Compound; Symmetry; System; experiment; Method; Result
Ag3CsNd2Te5; Cmcm, orthorhombic; -; -; r2SCAN+rVV10; "density 6.55 g/cm³; energy above competing phases -15 meV/atom"
ScZr2NbC4; R-3m; -; -; r2SCAN; "density 6.12 g/cm³; energy above competing phases 71 meV/atom; cohesive energy 7.34 eV/atom; states at Fermi level 0.16 per eV per atom"
Ga2Ge2Sr; P-3m1, trigonal; -; -; r2SCAN; "density 5.33 g/cm³; energy above competing phases 36 meV/atom; cohesive energy 3.44 eV/atom; states at Fermi level 0.14 per eV per atom"
AsSb2Se2; C2/m, monoclinic; -; -; r2SCAN+D4; "density 5.90 g/cm³; energy above competing phases -3 meV/atom"
AlAuTi; P63/mmc, hexagonal; -; -; r2SCAN; "density 9.19 g/cm³; energy above competing phases -34 meV/atom; cohesive energy 4.44 eV/atom; states at Fermi level 0.57 per eV per atom"
TiV2WSb4O20; P2; -; -; r2SCAN+rVV10; "density 5.56 g/cm³; cohesive energy 5.14 eV/atom"
HfN2Ta; P4/mmm, tetragonal; -; -; r2SCAN+rVV10; "density 14.62 g/cm³; energy above competing phases 214 meV/atom; cohesive energy 7.66 eV/atom; states at Fermi level 0.38 per eV per atom"
Co5Si3Zr; P63/m, hexagonal; -; -; r2SCAN; "density 7.22 g/cm³; energy above competing phases 9 meV/atom; cohesive energy 5.33 eV/atom; states at Fermi level 0.47 per eV per atom"
MgO6Sb2; P-31m, trigonal; -; MgO6Sb2 (bystromite, P42/mnm): density 5.7 g/cm³ (natural mineral); r2SCAN; "density 5.75 g/cm³; energy above competing phases 72 meV/atom; cohesive energy 4.53 eV/atom"
Ba5O14V5; P-3m1, trigonal; -; -; r2SCAN+U; "density 5.53 g/cm³; energy above competing phases 3 meV/atom"
α-NaS2Sb; -; -; NaS2Sb (β, NaCl type, high-temperature modification, Fm-3m): density 3.6 g/cm³ (X-ray density); r2SCAN; "density 3.56 g/cm³; energy above competing phases -55 meV/atom; cohesive energy 3.19 eV/atom"
C2FeSc; P4/nmm, tetragonal; without spin polarization; -; r2SCAN; "density 5.16 g/cm³; cohesive energy 6.18 eV/atom; states at Fermi level 0.719 per eV per atom"
CaSnTe2; R-3m, rhombohedral; -; -; r2SCAN; "density 5.21 g/cm³; energy above competing phases 47 meV/atom; cohesive energy 3.51 eV/atom"
Y5Nb2O12; C2/m; -; -; r2SCAN; "density 5.35 g/cm³; energy above competing phases 17 meV/atom; cohesive energy 7.14 eV/atom"
Bi15Zr16SbO56; R-3m; -; -; r2SCAN; "density 7.43 g/cm³; cohesive energy 5.81 eV/atom"
triclinic CuO4W; -; -; density 7.5 g/cm³ (298 K); r2SCAN; "density 7.74 g/cm³; energy above competing phases 4 meV/atom; cohesive energy 5.67 eV/atom"
C2HfNb; P4/mmm, tetragonal; -; -; r2SCAN; "density 10.38 g/cm³; energy above competing phases 16 meV/atom; cohesive energy 7.87 eV/atom; states at Fermi level 0.29 per eV per atom"
O16RaSm2W4; C2/c, monoclinic; -; -; HSE06; "density 7.46 g/cm³; energy above competing phases 14 meV/atom"
Ba5Bi5O13; C2; -; -; r2SCAN; "density 7.66 g/cm³; energy above competing phases 57 meV/atom; cohesive energy 4.56 eV/atom"
C12Cd11N24Pt; C2/m, monoclinic; without spin polarization; -; B3LYP; density 4.81 g/cm³
AlFeNb; Cmcm, orthorhombic; -; -; r2SCAN; "density 6.70 g/cm³; energy above competing phases 6 meV/atom; cohesive energy 5.19 eV/atom; states at Fermi level 0.89 per eV per atom"
B2Ni3Zn; C2/m, monoclinic; -; -; r2SCAN; "density 7.93 g/cm³; energy above competing phases -14 meV/atom; cohesive energy 4.93 eV/atom; states at Fermi level 0.31 per eV per atom"
Ag2Sc; I4/mmm, tetragonal; -; -; r2SCAN+rVV10; "density 7.90 g/cm³; energy above competing phases -56 meV/atom; cohesive energy 3.81 eV/atom; states at Fermi level 0.36 per eV per atom"
Ge2InSbTe5; P3m1, trigonal; -; Ge2InSbTe5 (trigonal, P-3m1): density 6.4356 g/cm³ (X-ray density from lattice parameters); r2SCAN+rVV10; "density 6.32 g/cm³; energy above competing phases 44 meV/atom; cohesive energy 3.05 eV/atom; states at Fermi level 0.07 per eV per atom"